Calculated properties

Compound & System & Method & Remark & Result \\
\hline
SiO2 on Si0.75Ge0.25(001) strained to Si & Si dangling bond (backed by two Si and one Ge, a model of the Pb1 centre) near the interface, 1.0 Å into the Si0.75Ge0.25 from interface 1, total charge 0, reaction: Si• + NH3 → Si-NH2 + H & r2SCAN & one path at one site in one model; the bonds that change differ from those named; the released atom ends up bonded, not free; not checked against measurements & ΔE‡ (forward) 1.69 eV \\
a regular O atom near the interface of amorphous Al2O3 on SnO(001) & 2.7 Å into the amorphous Al2O3 from interface 1, total charge +1, reaction: O-H → H on another O, sought towards the channel's middle & HSE06+D3(BJ) & one path at one site in one model; not checked against measurements & ΔE‡ (forward) 0.79 eV; E$_{TS}$ − E$_{FS}$ 2.19 eV; reaction energy ΔE$_{r}$ (E$_{FS}$ − E$_{IS}$) -1.40 eV \\